DFT results

monoclinic CoGe(001)/cubic C(110), lattice match 3 by r2SCAN+rVV10 → minimum atom–atom distance between film and substrate 1.95 Å